Calculated properties

[HSE06 hybrid DFT] beta-trisilicon tetranitride [P63/m, #176], complex of a substitutional O impurity at the N site and the N vacancy, in the lowest form on its migration path (remark: a rival form or path lies close; the pair may not be bound; not checked against measurements): relaxation volume (charge +2, Fermi level at the valence band top) = -2.2 Å³, relaxation volume (charge +2, Fermi level at the conduction band bottom) = 2.2 Å³
[r2SCAN meta-GGA] zinc-blende SiGe [F-43m], Zr on Si's site, an ordered alloy, in its lowest form at each charge (remark: not checked against measurements): relaxation volume (charge 0) = 8.0 Å³, slope of the formation energy with tensile biaxial strain in the (001) plane (charge 0) = -55 meV/%, slope of the formation energy with tensile strain under uniaxial stress along [110] (charge 0, minimum over orientations) = -84 meV/%, slope of the formation energy with tensile strain under uniaxial stress along [110] (charge 0, maximum over orientations) = 31 meV/%
[r2SCAN meta-GGA] tetragonal germanium(IV) oxide, complex of a substitutional N impurity at the O site and H at an interstitial site, in its lowest form at each charge (remark: not checked against measurements): relaxation volume (charge +1, Fermi level at the valence band top) = 5.1 Å³, relaxation volume (charge +1, Fermi level at the conduction band bottom) = 13.3 Å³
[r2SCAN meta-GGA] niobium trialuminide [I4/mmm, #139], substitutional Cl impurity at the Al site, the 4d Al site, D022 structure: relaxation volume (256-site supercell) = 6.8 Å³, distance from the defect atom to the nearest Nb atom = 2.53 Å, displacement of the Cl defect atom from the center of its site = 0.48 Å, Bader charge of the Cl defect atom = -0.97 e